At the rVV10 level, a neutral molybdenum-on-tellurium antisite defect (Mo_Te) (site 4 of 4) in WMo3Te8 [P-6m2] (36-atom simulation cell, with respect to the elemental phases) shows a formation energy of 3.85 eV.
At the HSE06@PBE level, the (11-20) surface of CsLuS2 [P63/mmc] (5.9 Å film) shows an ionization potential of 4.50 eV.
According to optB86b-vdW, a (10-10) slab of Mg2SnS3 [P-3m1] (t_film = 9.8 Å) has an electron affinity of 3.47 eV.
According to DFT (PBE), Al2NP [P3m1] has a volume of 15.3 Å³ per atom.